When CdAu$_{2}$NaGe$_{2}$ (Imm2) is calculated with DFT (PBEsol), the B$_{0}$ is 72 GPa. We ran MACE-MPA-0 (machine-learned potential) on ZrHfGe$_{2}$O$_{8}$ (P422) and found that its B$_{0}$ is 223 GPa. When TiRbPBr$_{2}$ (P$\bar{6}$m2) is calculated with DFT (PBEsol), the B$_{0}$ is 40 GPa. When Sc$_{2}$YN$_{3}$ (Immm) is calculated with DFT (PBEsol), the B$_{0}$ is 194 GPa. When NbTaLi$_{2}$O$_{6}$ (R3) is calculated with DFT (r2SCAN), the B$_{0}$ is 125 GPa. We ran DFT (LDA) on SbAsI$_{6}$ (R3) and found that its B$_{0}$ is 15 GPa. We ran DFT (PBEsol) on Hg$_{4}$SeTe$_{3}$ (Pmm2) and found that its B$_{0}$ is 44 GPa. When PbCdSSe (R3m) is calculated with MACE-MPA-0+D3(BJ) (machine-learned potential), the B$_{0}$ is 62 GPa.